DFT results

With ωB97X-D3(BJ), we obtain for the transition state of the gas-phase oxygen transfer Ru(CH3)Cp(CO) + N2O → RuO(CH3)Cp(CO) + N2 (singlet reaction channel) (remark: spin-contaminated) a N-O distance (breaking bond) of 1.30 Å, a N-O Mayer bond order (breaking bond) of 1.09, a Ru-O distance (forming bond) of 2.02 Å and a Ru-O Mayer bond order (forming bond) of 0.54.
Calculations on the TS of the gas-phase oxygen-atom transfer Mo(CH2CHCHCH2)2 + N2O → MoO(CH2CHCHCH2)2 + N2 (S = 1 pathway) with ωB97X-D3(BJ) yield a N-O distance (breaking bond) of 1.54 Å, a N-O Mayer bond order (breaking bond) of 0.60, a Mo-O distance (forming bond) of 2.08 Å and a Mo-O Mayer bond order (forming bond) of 0.70.